Calculated properties

tetragonal Mn$_{2}$Cu in #139; the RPA on formation and cohesion (on r2SCAN's orbitals) (remark: from α-Mn); formation energy by the RPA -0.13 eV per atom
trigonal Mg$_{9}$SiSb$_{2}$N$_{2}$ in #164; the RPA on formation and cohesion (on r2SCAN's orbitals); formation energy by the RPA -0.55 eV per atom; cohesive energy by the RPA 2.82 eV per atom
tetragonal Be$_{2}$SiC$_{2}$ in #115; the RPA on formation and cohesion (on r2SCAN's orbitals); formation energy by the RPA -0.11 eV per atom; cohesive energy by the RPA 5.13 eV per atom
monoclinic Ca$_{5}$P$_{8}$ in #12; the RPA on formation and cohesion (on r2SCAN's orbitals); formation energy by the RPA -1.02 eV per atom; cohesive energy by the RPA 3.68 eV per atom